{"compound": "free-standing (-111) slab of monoclinic (P21/c) ZrO2 with 5 cation layers", "system": "with 4 × (O replaced by NH) on each face per 44 Å² cell", "method": "r²SCAN+rVV10", "remark": "not checked against measurements", "relative change in interlayer spacing from the bulk value for cation layers 2 and 3 (layer 1 at the surface, mean of the two faces) [%]": 0.3}